Computed values

KPbIClBr (space group Pmmm)
functional: PBEsol
ΔH_f: -1.3 eV/atom